First-principles data

With MACE-MPA-0 (machine-learned potential), we obtain for Pd substituting for Ni in CoNiZn2 (Fm-3m) (1 in 8) a substitutional energy of -0.41 eV.
Calculations on substitutional Ag on the Cu site (Ag_Cu) (next to 8 Cu) in Pd3Cu4 (R-3, rhombohedral) (1 of 16 replaced) with HSE06 (remark: doubtful: it includes the strain energy of another functional's geometry) yield a substitutional energy of 0.04 eV.
With PET-OMat-S (machine-learned potential), we obtain for In substituting for Sn (site 1 of 2) in TiPt12Sn3 (P4/mmm) (1 in 6) a substitutional energy of -0.20 eV.
Calculations on substitutional Hf on the Nb site (Hf_Nb) (next to 3 C and 3 N) in Zr3Nb2CN4 (Cm, monoclinic) (1 of 6 replaced) with PBEsol yield a substitutional energy of -1.06 eV.
Calculations on substitutional Co on the Sn site (Co_Sn) in herzenbergite (SnS) (1 of 16 replaced) with SOGGA11 (remark: doubtful: it includes the strain energy of another functional's geometry) yield a substitutional energy of 1.53 eV.
With HSE06, we obtain for substitutional Sn on the Al site (Sn_Al) in NbIrCuAl (F-43m, cubic) (1 of 8 replaced) (remark: doubtful: it includes the strain energy of another functional's geometry) a substitutional energy of 1.72 eV.
With r2SCAN+SOC, we obtain for Li substituting for Mg in Mg2Pd8Zn (Cmmm) (1 in 6) (remark: doubtful: it includes the strain energy of another functional's geometry) a substitutional energy of 0.92 eV.
With HSE06, we obtain for In substituting for Ag (next to 12 Ag) in Ag2Al (P4/nmm) (1 in 16) a substitutional energy of -0.30 eV.
With MACE-MPA-0 (machine-learned potential), we obtain for substitutional K on the Ca site (K_Ca) in Ca4Bi6O13 (Pm, monoclinic) (1 of 8 replaced) a substitutional energy of 3.71 eV.
With vdW-DF3-opt1, we obtain for substitutional Re on the Cu site (Re_Cu) in Au3Cu (Pm-3m, cubic) (1 of 8 replaced) (remark: doubtful: it includes the strain energy of another functional's geometry) a substitutional energy of 2.95 eV.
Calculations on substitutional Cd on the Cu site (Cd_Cu) in Cu2HgSnTe4 (I-42m, tetragonal) (1 of 8 replaced) with HSE06 yield a substitutional energy of 0.11 eV.
With HSE06, we obtain for Te substituting for Al in MgAl2O4 (Cmcm) (1 in 12) a substitutional energy of 10.52 eV.
Calculations on substitutional In on the Sb site (In_Sb) in BaSbAs2 (C2/m, monoclinic) (1 of 8 replaced) with r2SCAN yield a substitutional energy of 0.47 eV.
Calculations on substitutional W on the Fe site (W_Fe) in Co2FeSi (Fm-3m, cubic) (1 of 8 replaced) with PBEsol yield a substitutional energy of 1.54 eV.
With r2SCAN+rVV10, we obtain for substitutional Cr on the Mg site (Cr_Mg) (site 1 of 2) in Mg3V2O8 (Cmce, orthorhombic) (1 of 6 replaced) a substitutional energy of 2.15 eV.
With optPBE-vdW, we obtain for substitutional Ge on the Al site (Ge_Al) in ScAl2Si (P4/mmm, tetragonal) (1 of 16 replaced) (remark: doubtful: it includes the strain energy of another functional's geometry) a substitutional energy of 0.21 eV.